Task: estimate the HSE06 with r2SCAN's spin-orbit shift result for TiNBr on TeO2.
Answer: computed bandgap of the bottom layer 3.67 eV and computed bandgap of the top layer 1.60 eV

Task: estimate the HSE06 with r2SCAN's spin-orbit shift result for a BiTeCl/WSSe heterobilayer (remark: unreliable, as it has next to no gap).
Answer: computed bandgap of the bottom layer 1.90 eV and computed bandgap of the top layer 1.54 eV

Q: What does HSE06 with r2SCAN's spin-orbit shift give for a CdI2/PtTeSe heterobilayer?
A: The computed bandgap of the bottom layer is 1.13 eV and the computed bandgap of the top layer is 3.12 eV.

Task: estimate the HSE06 with r2SCAN's spin-orbit shift result for a WSSe/ZrSe2 heterobilayer.
Answer: computed bandgap of the bottom layer 1.08 eV and computed bandgap of the top layer 1.90 eV

Q: What does HSE06 with r2SCAN's spin-orbit shift give for PtSTe on HfS2 (remark: unreliable, as it has next to no gap)?
A: The computed bandgap of the bottom layer is 2.01 eV and the computed bandgap of the top layer is 1.23 eV.

Task: estimate the HSE06 with r2SCAN's spin-orbit shift result for a PtSTe/MoTe2 heterobilayer.
Answer: computed bandgap of the bottom layer 1.37 eV and computed bandgap of the top layer 1.23 eV

Task: estimate the HSE06 with r2SCAN's spin-orbit shift result for PtS2 on PtSe2.
Answer: computed bandgap of the bottom layer 1.74 eV and computed bandgap of the top layer 2.62 eV

Task: estimate the HSE06 with r2SCAN's spin-orbit shift result for BiOBr on WSi2N4.
Answer: computed bandgap of the bottom layer 2.73 eV and computed bandgap of the top layer 3.08 eV

Q: What does HSE06 with r2SCAN's spin-orbit shift give for a PtS2/MoSeS heterobilayer?
A: The computed bandgap of the bottom layer is 1.94 eV and the computed bandgap of the top layer is 2.62 eV.

Task: estimate the HSE06 with r2SCAN's spin-orbit shift result for a Bi2Te2Se/WSe2 heterobilayer.
Answer: computed bandgap of the bottom layer 1.72 eV

Q: What does HSE06 with r2SCAN's spin-orbit shift give for MoSeTe on PdSe2?
A: The computed bandgap of the bottom layer is 2.25 eV and the computed bandgap of the top layer is 1.59 eV.

Task: estimate the HSE06 with r2SCAN's spin-orbit shift result for a HfSeS/HfSe2 heterobilayer.
Answer: computed bandgap of the bottom layer 1.13 eV and computed bandgap of the top layer 1.41 eV

Q: What does HSE06 with r2SCAN's spin-orbit shift give for PtTeS on PtSSe?
A: The computed bandgap of the bottom layer is 2.11 eV and the computed bandgap of the top layer is 1.23 eV.

Q: What does HSE06 with r2SCAN's spin-orbit shift give for PtTeSe on MoSTe (remark: unreliable, as it has next to no gap)?
A: The computed bandgap of the bottom layer is 1.49 eV and the computed bandgap of the top layer is 1.13 eV.

Q: What does HSE06 with r2SCAN's spin-orbit shift give for MoS2 on WTeS?
A: The computed bandgap of the bottom layer is 1.65 eV and the computed bandgap of the top layer is 2.07 eV.

Task: estimate the HSE06 with r2SCAN's spin-orbit shift result for a ZrS2/PtSeTe heterobilayer (remark: unreliable, as it has next to no gap).
Answer: computed bandgap of the bottom layer 1.13 eV and computed bandgap of the top layer 1.98 eV